Task: estimate the DFT (r2SCAN) result for a regular O atom near the interface of SiO2 on Si0.5Ge0.5(001) strained to Si (0.3 Å into the Si0.5Ge0.5 from interface 1, total charge +1, reaction: H in a bond of the channel → H on the interface's O) (remark: one path at one site in one model; not checked against measurements).
Answer: reaction energy (final less initial state) 0.30 eV

Q: What does DFT (r2SCAN) give for a regular Si-Si bond near the interface of SiO2 on Si0.75Ge0.25(001) strained to Si (1.5 Å into the Si0.75Ge0.25 from interface 1, total charge 0, reaction: Si-Si + H2O → Si-OH + H-Si) (remark: one path at one site in one model; not checked against measurements)?
A: The reaction energy (final less initial state) is -0.03 eV.

Task: estimate the HISS result for a near-interface Ge dangling bond with three Ge back-bonds at Al₂O₃/Ge(001) (0.7 Å into the Ge from interface 1, the upper (001) face of Ge against Al2O3, total charge 0, reaction: Ge-H → H in one of that atom's back bonds) (remark: one path at one site in one model; not checked against measurements).
Answer: reaction energy (final less initial state) 0.72 eV

Task: estimate the RPBE result for a near-interface Ge dangling bond with three Ge back-bonds at HfO₂/Ge(001) (0.6 Å into the Ge from interface 1, the upper (001) face of Ge against HfO2, total charge 0, reaction: Ge• + HCl → Ge-Cl + H) (remark: one path at one site in one model; the released atom ends up bonded, not free; an end point may not be fully relaxed; the path dips below its start; not checked against measurements).
Answer: reaction energy (final less initial state) 0.18 eV

Task: estimate the RPBE result for a threefold-coordinated Ge with two Si and one Ge neighbours and an unpaired dangling bond, near SiO₂ on relaxed Si₀.₂₅Ge₀.₇₅(001) (1.4 Å into the Si0.25Ge0.75 from interface 1, total charge 0, reaction: Ge• + NH3 → Ge-NH2 + H) (remark: one path at one site in one model; the released atom ends up bonded, not free; an end point may not be fully relaxed; the path dips below its start; the products have a lower arrangement; not checked against measurements).
Answer: reaction energy (final less initial state) 0.96 eV

Q: What does hybrid DFT (HSE06) give for the arsenic dangling bond backed by one indium and two gallium atoms in the vicinity of the Al₂O₃/In₀.₅Ga₀.₅As(110) interface (1.0 Å into the In0.5Ga0.5As from interface 1, the upper (110) face of In0.5Ga0.5As against Al2O3, total charge 0, reaction: As• + H2O → As-OH + H) (remark: one path at one site in one model; the released atom ends up bonded, not free; an end point may not be fully relaxed; the path dips below its start; not checked against measurements)?
A: The reaction energy (final less initial state) is 1.19 eV.

Q: What does HISS give for Si dangling-bond defect backed by Ge, O and Si, one each, near the interface of HfO₂/SiO₂ on Si₀.₅Ge₀.₅(001) strained to Si (0.7 Å into the Si0.5Ge0.5 from interface 1, the upper (001) face of Si0.5Ge0.5 against SiO2, total charge 0, reaction: among the atoms of Si• + H2S, a step that breaks Ge-Si, Hf-S and S-H and forms Si-H and Si-S) (remark: one path at one site in one model; not checked against measurements)?
A: The reaction energy (final less initial state) is 0.20 eV.

Q: What does DFT (r2SCAN) give for an As• site back-bonded to two Ga and one As, near the interface of Al₂O₃ grown on As-terminated GaAs(001) (1.6 Å into the GaAs from interface 2, the lower As-terminated (001) face of GaAs against Al2O3, total charge +1, reaction: As-H + H in a bond of the channel → bare As + H2) (remark: one path at one site in one model; the bonds that change differ from those named; an end point may not be fully relaxed; the path dips below its end; not checked against measurements)?
A: The reaction energy (final less initial state) is 1.31 eV.

Q: What does HISS give for a Ga DB backed by three N atoms near the interface of SiO₂ with the polar faces of GaN (0.7 Å into the GaN from interface 1, the Ga face, (0001), of GaN against SiO2, total charge 0, reaction: among the atoms of Ga-H + HCl, a step that breaks Ga-H and O-H and forms Ga-Cl and H-H) (remark: one path at one site in one model; not checked against measurements)?
A: The reaction energy (final less initial state) is -0.07 eV.

Q: What does hybrid DFT (HSE06) give for a Si DB backed by three N atoms near the interface of Si₃N₄ with the polar faces of Al₀.₂₅Ga₀.₇₅N (5.1 Å into the amorphous Si3N4 from interface 2, the N face, (000-1), of Al0.25Ga0.75N against Si3N4, total charge 0, reaction: among the atoms of Si-H + NH3, a step that breaks Si-H, Si-H and N-H and forms Si-H, Si-H and H-N) (remark: one path at one site in one model; not checked against measurements)?
A: The reaction energy (final less initial state) is 0.00 eV.

Task: estimate the r²SCAN+rVV10 result for near-interfacial V_O in an amorphous La₂O₃/SiO₂ bilayer, both layers amorphous (2.4 Å into the amorphous La2O3 from interface 1, total charge 0, reaction: the O vacancy + H2 → 2 H on its cations) (remark: one path at one site in one model; the start was held apart, and is no minimum; a lower spin state wasn't relaxed; not checked against measurements).
Answer: reaction energy (final less initial state) -1.59 eV

Task: estimate the HISS result for a Ga DB backed by three N atoms near the interface of SiO₂ with the polar faces of Al₀.₂₅Ga₀.₇₅N (0.6 Å into the Al0.25Ga0.75N from interface 1, the metal face, (0001), of Al0.25Ga0.75N against SiO2, total charge 0, reaction: among the atoms of Ga• + H2O, a step that breaks Ga-O and O-H and forms Al-O, Ga-H, Ga-O and Ga-O) (remark: one path at one site in one model; an end point may not be fully relaxed; may include a change elsewhere in the stack; the end is hardly a minimum; the reactants have a lower arrangement; the products have a lower arrangement; not checked against measurements).
Answer: reaction energy (final less initial state) 1.97 eV

Q: What does HISS give for V_O defect in the interface region of a-SiO₂ on a-InGaZnO₄, interface model 2 (1.8 Å into the amorphous SiO2 from interface 1, total charge 0, reaction: among the atoms of Si-Si + NH3, a step that breaks Si-H and N-H and forms Si-H and N-H) (remark: one path at one site in one model; only one step of a longer route, starting from an intermediate; not checked against measurements)?
A: The reaction energy (final less initial state) is 0.00 eV.

Q: What does DFT (r2SCAN) give for an O vacancy near the interface of orthorhombic HfO2(100) on amorphous SiO2 (5.0 Å into the amorphous SiO2 from interface 1, total charge 0, reaction: Si-Si + H2O → Si-OH + H-Si) (remark: one path at one site in one model; may include a change elsewhere in the stack; the products have a lower arrangement; the start differs between HSE06 and r2SCAN; not checked against measurements)?
A: The reaction energy (final less initial state) is -1.26 eV.

Task: estimate the r²SCAN+rVV10 result for a near-interface Hf-O bond (regular, non-defective) in the HfO₂/Si(001) stack (1.7 Å into the amorphous HfO2 from interface 1, the upper (001) face of Si against HfO2, total charge 0, reaction: among the atoms of Hf-O + HF, a step that breaks Si-O, O-Hf, O-H and Hf-F and forms Si-F, O-H and O-Hf) (remark: one path at one site in one model; an end point may not be fully relaxed; not checked against measurements).
Answer: reaction energy (final less initial state) 1.50 eV

Q: What does r²SCAN+rVV10 give for a Si dangling bond backed by two O and one Si near the SiO₂/Si(110) interface (1.4 Å into the amorphous SiO2 from interface 1, total charge 0, reaction: Si-H + NH3 → Si-NH2 + H2) (remark: one path at one site in one model; an end point may not be fully relaxed; the path dips below its start; not checked against measurements)?
A: The reaction energy (final less initial state) is -1.23 eV.

Q: What does hybrid DFT (HSE06) give for an interface-adjacent O vacancy for o-Hf₀.₅Zr₀.₅O₂(100) on a-Al₂O₃ (0.8 Å into the orthorhombic Hf0.5Zr0.5O2 from interface 1, total charge +1, reaction: H in the O vacancy → the vacancy + H on a nearby anion) (remark: one path at one site in one model; the products have a lower arrangement; not checked against measurements)?
A: The reaction energy (final less initial state) is 3.16 eV.

Q: What does LC-ωPBE give for a Ge dangling-bond center with three Ge-O back bonds near the interface of nitrided GeO₂ on (001)-oriented Ge (5.1 Å into the amorphous GeO2 from interface 1, total charge 0, reaction: Ge• + HF → Ge-F + H) (remark: one path at one site in one model; the released atom ends up bonded, not free; an end point may not be fully relaxed; the path dips below its end; not checked against measurements)?
A: The reaction energy (final less initial state) is -0.15 eV.

Q: What does HISS give for a vacant S site near the amorphous HfO₂/monolayer MoS₂ interface (1.5 Å into the monolayer MoS2 from interface 2, total charge 0, reaction: the S vacancy + H2 → 2 H on its cations) (remark: one path at one site in one model; not checked against measurements)?
A: The reaction energy (final less initial state) is -0.47 eV.

Task: estimate the DFT (r2SCAN) result for missing O atom near the interface of a SiO₂ film on Ge(001) (0.5 Å into the amorphous SiO2 from interface 1, total charge 0, reaction: Si-Ge + H2 → Si-H + H-Ge) (remark: one path at one site in one model; an end point may not be fully relaxed; may include a change elsewhere in the stack; the path dips below its start; the reactants have a lower arrangement; not checked against measurements).
Answer: reaction energy (final less initial state) -0.71 eV

Q: What does hybrid DFT (HSE06) give for a •Si≡C_3 centre near the polar-face 4H-SiC/SiO₂ interface (0.8 Å into the 4H-SiC from interface 1, the Si face, (0001), of 4H-SiC against SiO2, total charge 0, reaction: Si-H + H′2 → Si-H′ + HH′) (remark: one path at one site in one model; an end point may not be fully relaxed; the reactants have a lower arrangement; the products have a lower arrangement; this method missed its lab check)?
A: The reaction energy (final less initial state) is 0.00 eV.

Task: estimate the DFT (r2SCAN) result for an unsaturated bond on Si coordinated by two Si atoms and one O atom close to where the HfO₂/SiO₂ film meets the Si(001) surface (model 2) (0.5 Å into the Si from interface 1, the upper (001) face of Si against SiO2, total charge -1, reaction: Si-H + H in a bond of the channel → bare Si + H2) (remark: one path at one site in one model; the bonds that change differ from those named; an end point may not be fully relaxed; the reactants have a lower arrangement; the products have a lower arrangement; the same calculation in HSE06 missed its lab check).
Answer: reaction energy (final less initial state) 0.18 eV